First-principles data

We ran r2SCAN on Sr$_{3}$NiFeO$_{7}$ (I4mm, #107) (remark: the magnetic order is undecided) and found that its maximum magnetic moment on an individual atom is 2.86 Bohr magnetons, its μ$_{0M}$ is 0.32 T, its Fermi-level spin polarization magnitude is 75 % and its E(lowest non-FM order) − E(FM) is 1 meV per magnetic atom. When CaEuAs (I4/mmm) is calculated with r2SCAN, the maximum magnetic moment on an individual atom is 6.92 Bohr magnetons, the μ$_{0M}$ is 0.00 T, the Fermi-level spin polarization magnitude is 0.0 % and the E(lowest non-FM order) − E(FM) is -77 meV per magnetic atom. We ran HSE06 on Sr$_{2}$TaMoO$_{6}$ (I4/m, #87) and found that its maximum magnetic moment on an individual atom is 1.57 Bohr magnetons, its μ$_{0M}$ is 0.00 T and its E(lowest non-FM order) − E(FM) is -74 meV per magnetic atom. We ran r2SCAN+U on CoIn$_{2}$VO$_{6}$ (Pc, #7) and found that its maximum magnetic moment on an individual atom is 2.56 Bohr magnetons, its μ$_{0M}$ is 0.43 T and its E(lowest non-FM order) − E(FM) is 2 meV per magnetic atom. We ran PBE on Nb3Mn3Ge2Sb (P-62m) and found that its maximum magnetic moment on an individual atom is 2.47 Bohr magnetons, its μ$_{0M}$ is 0.16 T, its Fermi-level spin polarization magnitude is 5 % and its E(lowest non-FM order) − E(FM) is -91 meV per magnetic atom. When beta-chromium(II) pyrophosphate is calculated with r2SCAN+U, the maximum magnetic moment on an individual atom is 3.12 Bohr magnetons, the μ$_{0M}$ is 0.00 T and the E(lowest non-FM order) − E(FM) is -7 meV per magnetic atom. Experimentally, Ba2NiWO6 (perovskite, Fm-3m) has an ordered moment of 2.3 μB (for Ni, neutron diffraction). We ran r2SCAN on barium nickel tungstate (R$\bar{3}$m, #166) and found that its maximum magnetic moment on an individual atom is 1.69 Bohr magnetons, its μ$_{0M}$ is 0.17 T and its E(lowest non-FM order) − E(FM) is 0.0 meV per magnetic atom. We ran r2SCAN on RbCoCrF$_{6}$ (F$\bar{4}$3m, #216) and found that its maximum magnetic moment on an individual atom is 2.63 Bohr magnetons and its μ$_{0M}$ is 0.00 T.